Compound, System, Method, Remark, Result
non-crystalline SiO2 with 4.1 surface OH per nm², "reaction O-H* + O-SiH2I* → (O)2SiH2* + HI (later ligand exchange; following O-H* + SiH2I2 → O-SiH2I* + HI; the grafted Si is bonded to one O of the surface), surface cell area 1.45 nm²", ωB97M-V//r2SCAN+rVV10, not checked against measurements; one patch of a glass that a learned potential made, "reaction energy including product desorption 0.16 eV; E_rxn, adsorbed final state, no desorption -0.11 eV; product desorption energy 0.26 eV"
low-density a-InGaZnO4 (ρ = 5.53 g/cm³), "O atom (bonded to 1 In, 1 Ga and 1 Zn at 1.85 to 2.09 Å), sample 2, generated by quenching, no defect introduced", r2SCAN, such values missed their lab check; a learned potential made the glass, ¹⁷O NMR quadrupolar coupling parameter C_Q 4.31 MHz; η_Q 0.65